- Ni(111) substrate under thermal ALD of Ni (Ni(dmap)2 dose, then H2O2), doses: 10 Pa for 2 s then 100 Pa for 10 s, with 5 s purges, dmap: 1-dimethylamino-2-propoxide: a mean-field microkinetic model on r2SCAN+rVV10//rev-vdW-DF2 (worse than guessing on published processes) (remark: this model missed its lab check; the model has no sink for the precursor's carbon, so any that stays limits growth) lowest temperature of the ALD window (scanned from 50 to 400 °C) 275 °C